Calculated properties

Formula & Case & Theory & Remark & Desorption energy of the etch product [eV] \\
\hline
YF$_{3}$ (010) & reaction Y(NMe2)3* → Y vacancy + Y(NMe2)3(g) at a top Y atom (originally bonded to 8 F), 1.66 nm² cell & HSE06-D3(BJ)//r2SCAN+rVV10 & not checked against measurements; a state may be metastable & 4.04 \\
fluorinated β-Ga$_{2}$O$_{3}$(010) with 11.6 F/nm² & reaction Ga(Me2amd)2* + F* → Ga vacancy + GaF(Me2amd)2(g) (Me2amd = N,N'-dimethylacetamidinate) at a top Ga atom (originally bonded to 3 F and 2 O), 1.37 nm² cell & HSE06-D3(BJ)//r2SCAN+rVV10 & not checked against measurements; a state may be metastable; the surface is metastable, as it has a lower form & 5.10 \\
NiCl$_{2}$(10$\bar{1}$4) with an extra NiCl$_{2}$ formula unit & reaction Ni(hfac)* + Cl* → NiCl(hfac)(g) at the added Ni atom (originally bonded to 4 Cl), 1.44 nm² cell & r2SCAN+rVV10 & not checked against measurements & 1.93 \\
SrF$_{2}$ (111) & reaction SrH2* → Sr vacancy + SrH2(g) at a top Sr atom (originally bonded to 7 F), 1.29 nm² cell & ωB97M-V//r2SCAN+rVV10 & not checked against measurements & 6.46 \\
non-crystalline HfO$_{2}$ with 6.7 F atoms per square nanometre & reaction HfH3* + F* → Hf vacancy + HfH3F(g) at a top Hf atom (originally bonded to 5 F and 1 O), 1.19 nm² cell & ωB97M-V//r2SCAN+rVV10 & not checked against measurements; one patch of a glass that a learned potential made; the surface is metastable, as it has a lower form & 4.92 \\
InF$_{3}$ (01$\bar{1}$2) & reaction In(PMe3)* + 3 F* → In vacancy + InF3(PMe3)(g) at a top In atom (originally bonded to 6 F), 1.17 nm² cell & RPBE//r2SCAN+rVV10 & not checked against measurements & 2.74 \\
unpassivated NiO(100) surface & reaction Ni(hfac)2* + 2 H* (on O) → Ni vacancy holding 2 H + Ni(hfac)2(g) at a top Ni atom (originally bonded to 5 O), 1.38 nm² cell & HSE06-D3(BJ)//r2SCAN+rVV10 & not checked against measurements; a structure isn't fully relaxed; another spin state is close in energy; crowded by its periodic images & 2.99 \\
non-crystalline Al$_{2}$O$_{3}$ with 7.2 F atoms per square nanometre & reaction Al(PMe3)2* + 3 F* → Al vacancy + AlF3(PMe3)2(g) at a top Al atom (originally bonded to 2 O and 2 F), 1.11 nm² cell & HSE06-D3(BJ)//r2SCAN+rVV10 & not checked against measurements; a state may be metastable; crowded by its periodic images; one patch of a glass that a learned potential made; the surface is metastable, as it has a lower form & 2.95 \\
AlF$_{3}$ in amorphous form & reaction Al(C2H5)* + 2 F* → Al vacancy + AlF2(C2H5)(g) at a top Al atom (originally bonded to 5 F), 1.39 nm² cell & r2SCAN+rVV10 & not checked against measurements; one site of one small amorphous model & 4.25 \\
MgCl$_{2}$ (10$\bar{1}$4) & reaction Mg(acac)* + Cl* → Mg vacancy + MgCl(acac)(g) at a top Mg atom (originally bonded to 5 Cl), 1.56 nm² cell & HSE06-D3(BJ)//r2SCAN+rVV10 & not checked against measurements & 2.90 \\
bare bixbyite In2O3(111) & reaction InCl3(CO)2* + 3 H* (on O) → In vacancy holding 3 H + InCl3(CO)2(g) at a top In atom (originally bonded to 5 O), 1.78 nm² cell & RPBE//r2SCAN+rVV10 & not checked against measurements; a state may be metastable & 0.70 \\
CoCl$_{2}$ (10$\bar{1}$4) & reaction Co(NMe3)* + 2 Cl* → Co vacancy + CoCl2(NMe3)(g) at a top Co atom (originally bonded to 5 Cl), 1.49 nm² cell & RPBE//r2SCAN+rVV10 & not checked against measurements & 0.22 \\